Computed values

Within rev-vdW-DF2, the band of the Si-N stretch of NH2 bonded to Si (3 modes per cell) at the reacting site before the step N-H* + Mo(NtBu)2(NMe2)2 → N-Mo(NtBu)2(NMe2)* + HNMe2 on β-phase Si3N4 (0001) surface with areal densities of 6.0 NH2/nm² and 6.0 NH/nm² (1.5 nm² supercell) (remark: such values missed their lab check in r2SCAN+rVV10) is found to have a mean harmonic wavenumber weighted by IR intensity of 810 1/cm.
The band of the bend of OH bonded to Si (mixed with the motion of the slab's own bonds; the lower in wavenumber of 2 such; one mode per cell) at the reacting site after the step Ru(chd)(CO)3 → Ru(chd)(CO)2* + CO (chd = 1,3-cyclohexadiene) on Q³ α-cristobalite SiO2(101) surface (4.9 SiOH nm⁻²) (1.6 nm² supercell) was studied in rev-vdW-DF2 (remark: such values missed their lab check in r2SCAN+rVV10; the product may have lower forms), where its harmonic frequency equals 839 1/cm.
Within DFT (PBEsol), the band of the O-H stretch of OH bonded to Ga and In (one mode per cell) at the reacting site before the step O-SiH2(NEt2)* + H2O → O-SiH2(OH)* + HNEt2 (earlier: SiH2(NEt2)2 binds at O-H and loses NEt2 as HNEt2) on InGaZnO4 (amorphous, surface OH: 6.9 nm⁻²) (1.2 nm² supercell) (remark: such values missed their lab check in r2SCAN+rVV10; one small patch, and a learned potential made the glass) is found to have a harmonic frequency of 3699 1/cm.
The band of the bend of OH bonded to three Zn (mixed with the bend of OH bonded to Mo and Zn; Mo-O stretch of OH bonded to Mo and Zn; the lower in wavenumber of 2 such; one mode per cell) at the reacting site after the step O-H* + MoO2Cl2 → O-MoO2Cl* + HCl on hydroxylated wurtzite ZnO(0001), with 5.6 bridging OH per nm² (1.1 nm² cell) was studied in DFT (PBEsol) (remark: such values missed their lab check in r2SCAN+rVV10; the slab has an unscreened polarization field; the product may have lower forms), where its harmonic frequency equals 489 1/cm.
Within DFT (PBEsol), the band of the bend of OH bonded to two Hf (the 4th highest in wavenumber of 7 such; one mode per cell) at the reacting site before the step O-H* + O-Hf(OH)3* → (O)2Hf(OH)2* + H2O (earlier: HfCl4 binds at O-H and loses Cl as HCl, then H2O replaces the grafted group's Cl with OH, releasing HCl (three times)) on hydroxylated monoclinic HfO2(-111), with 2.3 terminal OH and 2.3 bridging OH per nm² (1.3 nm² cell) (remark: such values missed their lab check in r2SCAN+rVV10) is found to have a harmonic frequency of 731 1/cm.
Within r²SCAN+rVV10, a loss peak (mostly the O-H stretch of weakly hydrogen-bonded OH bonded to two Al) in the infrared difference spectrum (after less before, reacting groups only, field normal to the surface, 20 cm-1 line width) of the step O-SiMe3* + AlMe3 → O-AlMe2* + SiMe4 (earlier: SiMe3(NMe2) binds at O-H and loses NMe2 as HNMe2) on hydroxylated α-Al2O3(0001), with 15.3 bridging OH per nm² (1.4 nm² cell) (remark: such values missed their lab check in r2SCAN+rVV10; the product may have lower forms) is found to have a harmonic frequency of 3889 1/cm.
Within r²SCAN+rVV10, a gain peak (mostly the symmetric stretch of H bonded to Ru and Si) in the infrared difference spectrum (after less before, reacting groups only, field normal to the surface, 20 cm-1 line width) of the step SiH3(NiPr2) → SiH3* + NiPr2* on pristine Ru(0001) slab (1.0 nm² supercell) (remark: such values missed their lab check in r2SCAN+rVV10; the product may have lower forms) is found to have a harmonic frequency of 1725 1/cm.
The band of the Si-Si stretch of SiH3 bonded to Si (mixed with the motion of the slab's own bonds; one mode per cell) at the reacting site after the step Si2H6(g) → Si2H5* + H* (at the two atoms of one dimer (bare Si and bare Si)) on adsorbate-free Si0.5Ge0.5(001)-2×1 (2.5 nm² supercell) was studied in r²SCAN+rVV10 (remark: the product may have lower forms), where its harmonic frequency equals 414 1/cm and its ν̃_harm with H replaced by ²H equals 391 1/cm.